DFT results

## the gas-phase dissociative ionization e⁻ + SiF2(NiPr2) → SiF2 + NiPr2⁺ (rearranged) + 2 e⁻
ωB97M-V//ωB97X-D3(BJ) results
remark: not checked against measurements
thermodynamic energy threshold E_thr at 0 K: 6.91 eV

## the gas-phase ion-pair formation e⁻ + SiFBr2I → SiBr2I⁺ + F⁻ + e⁻
PBE0-D3(BJ)//ωB97X-D3(BJ) results
remark: not checked against measurements
thermodynamic energy threshold E_thr at 0 K: 10.35 eV

## gas-phase dissociative electron attachment e⁻ + Hf(NHMe)(OMe)3 → Hf(OMe)3 + NHMe⁻
r2SCAN-D4//ωB97X-D3(BJ) results
remark: not checked against measurements
thermodynamic energy threshold E_thr at 0 K: 3.66 eV

## gas-phase dissociative ionization e⁻ + InMe(SiMe3) → InMe + SiMe3⁺ + 2 e⁻
B2GP-PLYP-D3(BJ)//ωB97X-D3(BJ) results
remark: not checked against measurements
thermodynamic energy threshold E_thr at 0 K: 7.24 eV

## loss of Cl⁻ from AuCl(C2H4) on gas-phase electron attachment to leave neutral Au(C2H4)
B2GP-PLYP-D3(BJ)//ωB97X-D3(BJ) results
remark: not checked against measurements
thermodynamic energy threshold E_thr at 0 K: 0.96 eV

## gas-phase dissociative ionization e⁻ + AlCl(OSiMe3) → Al(OSiMe3) + Cl⁺ + 2 e⁻
ωB97M-V//ωB97X-D3(BJ) results
remark: not checked against measurements
thermodynamic energy threshold E_thr at 0 K: 15.82 eV

## electron-induced dipolar dissociation (DD) of an isolated NO molecule into N⁺ and O⁻
CCSD(T)//ωB97X-D3(BJ) results
remark: not checked against measurements
thermodynamic energy threshold E_thr at 0 K: 19.46 eV

## gas-phase EI fragmentation pathway Sb(OH)2 + e⁻ → [Sb(OH)]⁺ + OH + 2e⁻
PBE0-D3(BJ)//ωB97X-D3(BJ) results
remark: not checked against measurements
thermodynamic energy threshold E_thr at 0 K: 11.33 eV

## gas-phase dissociative ionization e⁻ + InMe3(PMe3) → InMe3⁺ + PMe3 + 2 e⁻
PBE0-D3(BJ)//ωB97X-D3(BJ) results
remark: not checked against measurements
thermodynamic energy threshold E_thr at 0 K: 8.68 eV

## GaCl2⁻ + I dissociation channel of electron attachment to an isolated GaCl2I molecule
B2GP-PLYP-D3(BJ)//ωB97X-D3(BJ) results
remark: not checked against measurements
thermodynamic energy threshold E_thr at 0 K: -0.08 eV

## gas-phase dissociative ionization e⁻ + SnH2Ph → SnHPh⁺ + H + 2 e⁻
ωB97M-V//ωB97X-D3(BJ) results
remark: not checked against measurements
thermodynamic energy threshold E_thr at 0 K: 9.77 eV

## dissociative electron ionisation of an isolated GeFI3 molecule into GeI3⁺, atomic fluorine and 2 outgoing electrons
B2GP-PLYP-D3(BJ)//ωB97X-D3(BJ) results
remark: not checked against measurements
thermodynamic energy threshold E_thr at 0 K: 12.27 eV

## the gas-phase dissociative ionization e⁻ + Si(SiMe3)Cl2 → SiCl2⁺ + SiMe3 + 2 e⁻
CCSD(T)//ωB97X-D3(BJ) results
remark: not checked against measurements
thermodynamic energy threshold E_thr at 0 K: 11.39 eV

## gas-phase dissociative ionization e⁻ + ZrCl2(OtBu) → ZrCl2 + OtBu⁺ (rearranged) + 2 e⁻
PBE0-D3(BJ)//ωB97X-D3(BJ) results
remark: not checked against measurements
thermodynamic energy threshold E_thr at 0 K: 11.15 eV

## the gas-phase dissociative electron attachment e⁻ + AlH(iPr) → AlH⁻ + iPr
r2SCAN-D4//ωB97X-D3(BJ) results
remark: not checked against measurements
thermodynamic energy threshold E_thr at 0 K: 1.18 eV

## formation of the IrO2F⁺/F⁻ ion pair in electron collisions with free IrO2F2 molecules
r2SCAN-D4//ωB97X-D3(BJ) results
remark: not checked against measurements
thermodynamic energy threshold E_thr at 0 K: 9.78 eV

## the gas-phase ion-pair formation e⁻ + GaMe(OSiMe3) → Ga(OSiMe3)⁺ + CH3⁻ + e⁻
r2SCAN-D4//ωB97X-D3(BJ) results
remark: not checked against measurements
thermodynamic energy threshold E_thr at 0 K: 9.53 eV

## loss of Cl⁻ from ScCl2Br on gas-phase electron attachment to leave neutral ScClBr
B2GP-PLYP-D3(BJ)//ωB97X-D3(BJ) results
remark: not checked against measurements
thermodynamic energy threshold E_thr at 0 K: 1.76 eV

## SiF3⁺ formation from an isolated Si2F6 molecule (e⁻ + Si2F6 → SiF3 + SiF3⁺ + 2e⁻), parent molecule: hexafluorodisilane
CCSD(T)//ωB97X-D3(BJ) results
remark: not checked against measurements
thermodynamic energy threshold E_thr at 0 K: 12.79 eV

## the gas-phase dissociative electron attachment e⁻ + SnMe2(NH2) → SnMe(NH2)⁻ + CH3
r2SCAN-D4//ωB97X-D3(BJ) results
remark: not checked against measurements
thermodynamic energy threshold E_thr at 0 K: 0.72 eV

## the gas-phase dissociative electron attachment e⁻ + SiH2(OH) → SiH2⁻ + OH
CCSD(T)//ωB97X-D3(BJ) results
remark: not checked against measurements
thermodynamic energy threshold E_thr at 0 K: 3.16 eV

## gas-phase dissociative electron attachment e⁻ + SiH3(iPr-amd) → SiH3 + iPr-amd⁻, iPr-amd: N,N'-diisopropylacetamidinato
B2GP-PLYP-D3(BJ)//ωB97X-D3(BJ) results
remark: not checked against measurements
thermodynamic energy threshold E_thr at 0 K: 1.98 eV

## gas-phase dissociative electron attachment e⁻ + Sn(SiMe3)Cl3 → SnCl3 + SiMe3⁻
PBE0-D3(BJ)//ωB97X-D3(BJ) results
remark: not checked against measurements
thermodynamic energy threshold E_thr at 0 K: 2.33 eV

## formation of the SiClI2⁺/F⁻ ion pair in electron collisions with free SiFClI2 molecules
ωB97M-V//ωB97X-D3(BJ) results
remark: not checked against measurements
thermodynamic energy threshold E_thr at 0 K: 10.35 eV